## Si–Si bond scission by NH<sub>2</sub>O⁻ in water for the silicon model cluster SiH(SiH<sub>3</sub>)F–SiH<sub>3</sub>, with 3 extra explicit water molecules and 1 M etchant, via an associative route
ωB97M-V/C-PCM//B3LYP-D4 results
remark: this method missed its lab check
ΔG<sub>RC</sub> relative to isolated reactants (T = 25 °C): 23.4 kJ/mol
relative free energy ΔG of the adduct IM1 at 25 °C (separated reactants taken as zero): -46.2 kJ/mol
Gibbs free energy of the second intermediate (bond cleaved, new group on the central atom) relative to the separated reactants at 25 °C: 0.4 kJ/mol
free energy of the Si–O bond-forming transition state TS3 relative to the isolated reactants at 25 °C: 3.8 kJ/mol
free energy of the third intermediate, with the bond cleaved and a new group attached to the centre, with respect to the isolated reactants at 25 °C: 2.0 kJ/mol
Gibbs free energy of the product complex relative to the separated reactants at 25 °C: -145.5 kJ/mol

## H-Ge(110) surface with each top Ge atom singly terminated, etch step (*Ge)(*GeH)2Ge• + C2F6(g) → (*Ge)(*GeH)2GeF + CF3(CF2)(g) (the dangling bond taking F from C2F6), computational cell spanning 1.36 nm² in the surface plane
r2SCAN+rVV10 results
remark: its k-points omit Γ, so the gap may be too wide
vacuum-aligned lowest unoccupied level of the product slab, free of gaseous products: -3.05 eV

## OH adsorbed on bare β-Si3N4(10-10), coverage 0.76 per nm², intact
r2SCAN+rVV10 results
remark: not checked against measurements
energy of adsorption, negative when adsorption is favorable: -5.62 eV

## BCl<sub>3</sub> on unpassivated TaC(100), undissociated, 0.78 molecules/nm²
rev-vdW-DF2 results
remark: the same calculation in r2SCAN+rVV10 missed its lab check
energy of adsorption, negative when adsorption is favorable: -2.00 eV

## clean MgO(100), N atom (bonded to C and W) of intact adsorbed W(NtBu)2(NMe2)2, surface concentration Γ = 0.57 nm⁻²
r2SCAN ΔSCF on r2SCAN+rVV10 geometries results
remark: not checked against measurements
initial-state part of the N 1s shift (relative to N bonded to C and W in gaseous W(NtBu)2(NMe2)2): 0.31 eV

## interstitial Rh in amorphous SiBCN containing 8% H, net charge +1, Fermi energy at midgap, cell average over ground-state sites
PBEsol on r2SCAN geometries results
remark: not checked against measurements; the glass is a bond-switching model; the guest binds to a flaw of the glass in some cells; charge or spin leaves the guest in some cells; an electronic state is unsure; the glass settled further in some cells; this method may prefer other sites
formation energy in the Rh-rich limit (bulk Rh reference): 0.30 eV
incorporation energy relative to an isolated Rh atom: -6.37 eV

## CH<sub>4</sub>* → CH<sub>3</sub>* + H* over Ru(10-15) with a CH<sub>3</sub> precoverage of 7.4 per nm², 1.35 nm² of surface per periodic cell
optB88-vdW//rev-vdW-DF2 results
remark: the same calculation in rev-vdW-DF2 missed its lab check on clean surfaces' barriers
E<sub>a</sub> from the adsorbed reactant: 1.07 eV
E<sub>a</sub> of the reverse step, with the products adsorbed apart as the reference: 0.45 eV
energy of the activated complex relative to the reactant in the gas phase: 0.83 eV
difference in gas-referenced transition-state energy between the covered and clean surfaces (covered − clean): 0.56 eV

## Si on As's site with added H near the interface of Al2O3 on As-terminated In0.5Ga0.5As(001), at a depth of 3.8 Å in In<sub>0.5</sub>Ga<sub>0.5</sub>As, measured from interface 1 between its upper As-terminated (001) face and Al<sub>2</sub>O<sub>3</sub>
HSE results
remark: one site in one model; shallow levels aren't counted
stable charge from the valence band maximum to the conduction band minimum of In<sub>0.5</sub>Ga<sub>0.5</sub>As: 0.00 e

## AlN, Ca<sub>Al</sub> center, charge +1, spin 1, about Cs symmetry, nucleus: Ca with 5 N at 2.16 to 2.85 Å, part of the defect, 2.23 Å from the atom with the most spin
HSE results
site spin magnetisation (Voronoi-cell integration): 0.099 electrons
net s-electron spin within the atom's projector augmented-wave sphere: 0.015 electrons
net p-electron spin within the atom's projector augmented-wave sphere: 0.023 electrons
atomic d spin population ρ<sub>d</sub> (PAW sphere): 0.068 electrons

## solid Sn(C7H5O2)2(Me)2 (C7H5O2 has SMILES O=c1cccccc1[O-]), crystal of discrete molecules packed in P21/c, 4 f.u. in the primitive cell
r2SCAN-D4//rev-vdW-DF2 results
remark: the same calculation in rev-vdW-DF2 missed its lab check on differences between like compounds
magnitude of the static lattice energy (vibrations neglected): 133.3 kJ/mol
sublimation enthalpy ΔH<sub>sub</sub> at 298 K: 127.6 kJ/mol
D4 contribution to ΔE<sub>sub</sub> (static): 79.7 kJ/mol

## amorphous In-Ga-Zn oxide (In:Ga:Zn = 1:3:6), Zn atom (neighbours O at 1.90 and 1.92 Å; H at 1.75 Å; nearest metal Zn at 2.69 Å; 1.54 Å from the defect) at an O vacancy holding one H (charge 0; as H on metal; the missing O was bonded to 1 Ga and 3 Zn; nearest metals Zn at 1.5 Å, Zn at 1.9 Å, Zn at 2.3 Å, Ga at 2.5 Å and In at 3.6 Å)
r²SCAN results
remark: a learned potential made the glass; it may ionize in a larger cell; this form is never the stable one in HSE06
s-channel spin population in the atom's projector augmented-wave sphere: 0.055 electrons
α minus β p-electron population in the atom's PAW sphere: 0.059 electrons
n<sub>d</sub>↑ − n<sub>d</sub>↓ in the atom's PAW sphere: 0.009 electrons

## ZrB2 (P6/mmm), Ti migration by the interstitial mechanism
PBEsol on r2SCAN geometries results
remark: not checked against measurements; may not be converged with the cell's size; a lower path may be missing
solution energy at the highest saddle point, relative to bulk Ti: 11.72 eV

## rock salt ZnO with Sn on 2.08% of the cation sites and compensating vacancies on 2.08% of the cation sites, stress-free, one quasi-random Zn46SnO48 cell
r2SCAN+rVV10 results
remark: this method missed its lab check
relative energy (wurtzite phase = 0): 108.7 meV per formula unit

## W2C (P-31m), Sc on W's site, rich limits set by the pure elements or spontaneous vacancies, ignoring other compounds
RPBE on r2SCAN geometries results
remark: not checked against measurements
solution energy of Sc under W-rich conditions, relative to bulk Sc: -1.43 eV
solution energy of Sc under C-rich conditions, relative to bulk Sc: -1.48 eV

## low quartz (SiO<sub>2</sub>), Pb<sub>Si</sub> center, charge -1, spin 1/2, about C1 symmetry, nucleus: O with 2 Si at 1.62 Å, 3.28 Å from the atom with the most spin
HSE results
net p-electron spin within the atom's projector augmented-wave sphere: 0.004 electrons

## gas-phase reaction MoCp2 + SiF(OH)(OSiH3)2 → MoH(OSiF(OSiH3)2)Cp2, second reactant: a molecular model of a silanol beside a fluoride; surface modeled: silica
PBE0-D3(BJ)//ωB97X-D3(BJ) results
remark: not checked against measurements
activation enthalpy at 298 K relative to the separated reactants on the singlet surface: 15.6 kJ/mol

## aqueous cleavage of the Si-O bond of Si(OH)3-OGe(OH)3 (a cluster model of SiGe's oxide) by two HF, associative mechanism, 3 additional explicit waters, preformed etchant complex at 1 mol/L
LC-ωPBE-D3(BJ)/SMD//B3LYP-D4 results
remark: this method missed its lab check
ΔG<sub>RC</sub> relative to isolated reactants (T = 25 °C): 25.3 kJ/mol
ΔG of TS1 for Si-F bond formation at 25 °C with respect to the separate reactants: 56.5 kJ/mol
Gibbs energy of the addition intermediate at 25 °C measured from the isolated reactants: 34.6 kJ/mol
Gibbs free energy of TS2 (Si–O bond cleavage with H transfer) relative to the separated reactants at 25 °C: 44.4 kJ/mol
Gibbs free energy of the product complex relative to the separated reactants at 25 °C: 3.4 kJ/mol

## reactant complex of the gas-phase abstraction Rh(EtCp)(CO)2 + NH2 → Rh(cyclo[C(CH2CH2)CHCHCHCH])(CO)2 + NH3, S = 1/2
r2SCAN-D4//ωB97X-D3(BJ) results
remark: not checked against measurements
relative enthalpy at 298 K (vs. separated reactants): -17.9 kJ/mol

## bimolecular gas-phase exchange RuOF<sub>4</sub> + Zn(C<sub>2</sub>H<sub>5</sub>)<sub>2</sub> → RuO(C<sub>2</sub>H<sub>5</sub>)F<sub>3</sub> + Zn(C<sub>2</sub>H<sub>5</sub>)F
CCSD(T)//ωB97X-D3(BJ) results
remark: not checked against measurements
enthalpy change of the reaction at 298 K: -186.9 kJ/mol

## TiN(111), with a full layer of NH in the places of the next N, surface N atom (bonded to 3 Ti, and to Si of the adsorbate; 0.1 Å above the adsorbate-free surface's top heavy atom) beside the adsorbed product of the step N-H* + SiH2Cl2 → N-SiH2Cl* + HCl, coverage 1.08 per nm²
r2SCAN on r2SCAN+rVV10 geometries results
remark: an idealized termination; the product may have lower forms
net Bader charge of the nitrogen atom in the ground state: -1.89 e
Q<sub>Bader</sub> of N (final state, incl. core-hole charge): -1.55 e

## MgZn<sub>3</sub>Se<sub>4</sub> (P-43m, cubic), Re<sub>Mg</sub> center, ordered phase of the alloy
r2SCAN with HSE06 band edges results
remark: such peaks were too low in GaN
luminescence peak if a centre of charge +2 captures an electron radiatively: 1.64 eV

## α-AlF3(01-12) with one added AlF3 unit, reaction Al(N2H4)* + N2H4(g) → Al(N2H4)2* at the added Al atom (originally bonded to 5 F), 1.92 nm² cell
HSE06-D3(BJ)//r2SCAN+rVV10 results
remark: not checked against measurements; a state may be metastable
reaction energy of the ligand uptake step: -1.91 eV

## Zr (P63/mmc), interstitial O at the prismatic ⟨a⟩ edge dislocation, Burgers vector 1/3⟨11-20⟩, line along [0001], glide plane (1-100), one defect per 10.2 Å of line
RPBE on PBEsol geometries results
remark: the same calculation in r2SCAN missed its lab check in other metals
defect–dislocation binding energy, positive for attraction: 0.08 eV

## reaction Rh(EtCp)(chd)* → Rh(cyclo[C(CHCH3)CHCHCHCH])(chd)* + H* on Rh(211) precovered with 7.9 NH per nm², 1.78 nm² cell, chd: 1,3-cyclohexadiene
r2SCAN+rVV10//rev-vdW-DF2 results
remark: the same calculation in rev-vdW-DF2 missed its lab check on clean surfaces' barriers; the slab's lower magnetic state isn't used; it binds differently on the clean surface
difference in gas-referenced transition-state energy between the covered and clean surfaces (covered − clean): 3.72 eV

## the aqueous cleavage of the Si-N bond of Si(OH)3-N(CH3)SiH3 (a cluster model of SiCN) by acid hydrolysis with H3O⁺, 3 further explicit waters, etchant at 1 mol/L, associative path
r2SCAN-D4/SMD//B3LYP-D4 results
remark: this method missed its lab check
ΔG<sub>RC</sub> relative to isolated reactants (T = 25 °C): 11.4 kJ/mol
ΔG of TS1 for Si-O bond formation at 25 °C with respect to the separate reactants: 30.5 kJ/mol
Gibbs energy of the addition intermediate at 25 °C measured from the isolated reactants: 16.5 kJ/mol
Gibbs free energy of TS2 (Si–N bond cleavage with H transfer) relative to the separated reactants at 25 °C: 27.9 kJ/mol
Gibbs free energy of the product complex relative to the separated reactants at 25 °C: -52.1 kJ/mol

## polar o-HfO<sub>2</sub> co-doped on the cation sublattice with Ca (6.25%) and Ta (12.5%), 0 GPa, one Hf<sub>26</sub>Ta<sub>4</sub>Ca<sub>2</sub>O<sub>64</sub> quasirandom supercell, spatially uniform +P to −P switching, tetragonal pathway
r2SCAN+rVV10 results
volume per cation at the transition state: 33.24 Å³
calculated VBM–CBM gap (at the transition state): 4.1 eV

## Ta substituting for Sc at the Σ5 (310)[001] symmetric tilt grain boundary in L12 Al3Sc, 0.95 solute atoms per nm²
RPBE results
remark: not checked against measurements
energy of segregation from the same kind of site in bulk Al<sub>3</sub>Sc to the most stable site (negative if bound): -0.44 eV

## 2-atom Ti nanocluster on the Si(100)-(2×1) surface whose dimer atoms are each terminated by one H, lowest energy found, reactions with the surface allowed
rev-vdW-DF2 results
remark: the same calculation in r2SCAN+rVV10 missed its lab check; an atom lies within the surface; it reacts with the surface, and a lower structure may well be missing
per-atom dissociation energy of the supported cluster into isolated adatoms: 0.41 eV

## amorphous oxide of Ga and Zn in the atomic ratio 1:5, O atom (bonded to 1 Ga and 3 Zn at 1.88 to 2.12 Å), defect-free, melt-quenched sample 3
HSE06 on r2SCAN geometries results
remark: such values missed their lab check; a learned potential made the glass; the sign means little, as η is near 1
¹⁷O quadrupole coupling C_Q (eQV_zz/h): 2.69 MHz

## the gas-phase dissociative ionization e⁻ + Mg(EtCp)F → MgF + EtCp⁺ + 2 e⁻
CCSD(T)//ωB97X-D3(BJ) results
remark: not checked against measurements; a ground state's spin is unsure
E<sub>th</sub> (thermochemical, 0 K): 11.54 eV

## In-Ga-Zn oxide (amorphous, 2:1:1 metal atomic ratio), In atom (bonded to 6 O; 3.64 Å from the defect) at an O vacancy holding one H (charge -1; as H on metal; the missing O was bonded to 1 Ga and 2 Zn; nearest metals Zn at 1.6 Å, Ga at 1.6 Å, Zn at 2.6 Å, Zn at 2.7 Å and Zn at 3.4 Å)
HSE06 on r2SCAN geometries results
remark: such values missed their lab check, which had only other elements; a learned potential made the glass; it may ionize in a larger cell; metals trap two of the electrons, and in HSE06 such forms are almost never as stable as charge +1
nuclear quadrupole interaction constant C_Q(¹¹⁵In): -123 MHz

## BH<sub>2</sub> adsorbed on Mo(321) already carrying 3.0 (CH<sub>3</sub>)<sub>3</sub>CN adsorbates per square nanometre, 1.67 nm² of surface per periodic cell
rev-vdW-DF2 results
remark: this method missed its lab check on clean surfaces; the layer rearranges into a lower form than its reference; the search may have missed a lower arrangement of the layer
formation energy with BH<sub>3</sub>(g) and H<sub>2</sub>(g) as reference states: -2.96 eV